Calculated properties

Task: estimate the HSEsol result for TiAu4Al (space group #65).
Answer: cell volume per atom 16 A^3/atom

Q: What does LDA give for Nb2MoAl (space group #131)?
A: The cell volume per atom is 16 A^3/atom.